First-principles data

PBEsol gives a (110)-oriented Ti3Ru2 surface [P4/mmm, tetragonal] (t_film = 8.6 Å) a work function of 4.4 eV.
HSE12s gives a (001)-oriented CaMgAuAl surface [C2/m, monoclinic] (t_film = 7.6 Å) a work function of 3.2 eV.
TASK predicts that a (010)-oriented HfAu5 surface [Cmmm, orthorhombic] (t_film = 12.0 Å) has a work function of 4.5 eV.
HSE06 predicts that a (10-10) thin film of Hf2ZnC (roughly 8 angstroms thick, using the ordered phase's crystallographic axes) has a work function of 3.7 eV.
HISS predicts that a (010)-oriented MoPtPd surface [Imm2, orthorhombic] (t_film = 9.8 Å) has a work function of 4.8 eV.
HSE06 gives the (110) surface of Hf4ZrC5 [I4/mmm] (9.2 Å film) a work function of 4.1 eV.
HSE06 gives a (001)-oriented Ag4Cu surface [P4/nmm, tetragonal] (t_film = 19.1 Å) a work function of 4.2 eV.
PBEsol+SOC gives the (100) surface of CoMnS3 [P21/m] (11.3 Å film) a work function of 5.5 eV.
vdW-DF3-opt1 predicts that a (100)-oriented Ti2ZnAl3 surface [Cmmm, orthorhombic] (t_film = 7.7 Å) has a work function of 4.3 eV.
HSEsol gives a (11-20) film of KZrTe2 (about 8 Å thick (on the ordered crystal's own axes)) a work function of 3.4 eV.
SCAN predicts that Se substituting for I (site 2 of 2) in a sheet of Bi2STeI2 (1 in 12) (remark: doubtful) has a work function of 6.4 eV.
r²SCAN predicts that a (110)-oriented Mo5Ir4Rh surface [P4/mmm, tetragonal] (t_film = 7.7 Å) has a work function of 4.7 eV.
PBEsol predicts that the (001) surface of TaGe [P213] (12.7 Å film) has a work function of 4.2 eV.
N12 predicts that a (010)-oriented PdZn5 surface [Cmmm, orthorhombic] (t_film = 17.3 Å) has a work function of 4.1 eV.
HSE12s gives the (100) surface of Ba2Y2Bi2S [I4/mmm] (7.7 Å film) a work function of 2.7 eV.
HSE06 gives the (100) surface of Ag2In3 [C2/m] (13.5 Å film) a work function of 4.0 eV.
BLYP gives a (100)-oriented Ni2AuZn surface [I-4m2, tetragonal] (t_film = 3.7 Å) a work function of 4.2 eV.
LDA predicts that the (110) surface of AuAg4 [I4/mmm] (8.1 Å film) has a work function of 4.5 eV.
r²SCAN gives a (110) thin film of CoPt5 (~8 Å thick ({100} of the parent cubic lattice), outermost Co replaced by Fe) a work function of 5.4 eV.
vdW-DF-cx predicts that a (0001)-oriented Mg4Zn3 surface [P63/m, hexagonal] (t_film = 11.5 Å) has a work function of 3.9 eV.
SCAN+rVV10 gives the (110) surface of CaPd2Sb [Pnma] (7.8 Å film) a work function of 4.3 eV.
PBEsol gives a (010)-oriented Sr5Si4 surface [C2/m, monoclinic] (t_film = 7.2 Å) a work function of 3.1 eV.
PBEsol+SOC gives the (001) surface of FeCo4Ni4 [I4/mmm] (5.2 Å film) a work function of 4.9 eV.
PBEsol predicts that a (101)-oriented ZrNb4Mn5 surface [P4/mmm, tetragonal] (t_film = 9.0 Å) has a work function of 3.9 eV.